We ran DFT-r2SCAN on an ordered substitutional alloy with Hf occupying 1/16 of the Mo sites in Mo (molybdenum) (Im-3m, cubic) (Mo15Hf (Pm-3m), neutral cell, [100] uniaxial tension with lateral and shear stresses relaxed) and found that its interatomic distance for the most elongated Mo–Mo neighbor pair under 12.5% tensile strain is 3.688 Å, its interatomic distance for the most elongated Mo–Mo neighbor pair under 13.4% tensile strain is 3.733 Å, its interatomic distance for the most elongated Mo–Mo neighbor pair under 15% tensile strain is 3.818 Å and its interatomic distance for the most elongated Mo–Mo neighbor pair under 17.5% tensile strain is 3.955 Å.